DFT results

compound & symmetry & theory & result \\
\hline
BaZn2O3 & Immm & a symmetry test for piezoelectricity & largest harvesting figure e31,f²/ε 0.0 GPa; hydrostatic piezoelectric coefficient 0.0 pC/N; largest piezoelectric shear coefficient 0.0 pC/N; largest coupling of a shear thickness vibration 0.0 % \\
Cs5 F10 Nb3 O10 Ta2 & I4/m, tetragonal & a symmetry test for piezoelectricity & largest harvesting figure e31,f²/ε 0.0 GPa; hydrostatic piezoelectric coefficient 0.0 pC/N; largest piezoelectric shear coefficient 0.0 pC/N; largest coupling of a shear thickness vibration 0.0 % \\
Fe1 Nb1 O6 Pb2 & R3, rhombohedral & PBEsol+U & largest harvesting figure e31,f²/ε 45.2 GPa \\